Calculated properties

[DFT-PBEsol] Nb12MoAl3 (space group #47), neutral point defect V_Nb (site 5 of 5), supercell of 32 atoms: density of states within about 0.4 eV of the Fermi level = 0.977 states/eV per atom
[DFT-HSE06] Nb5Se4 (space group #87), point defect Pt_Nb (7-fold site), site fraction 1/15: density of states within about 0.4 eV of the Fermi level = 0.365 states/eV per atom